Compound & System & Functional & Remark & ¹⁷O C_Q [MHz] & Quadrupolar asymmetry parameter η$_{Q}$ \\
\hline
low-density non-crystalline InGaZnO$_{4}$ (mass density 5.53 g/cm³) & O atom (bonded to 2 In and 1 Ga at 1.91 to 2.06 Å), pristine, quenched model 2 & r2SCAN & such values missed their lab check; a learned potential made the glass & 5.40 & 0.35 \\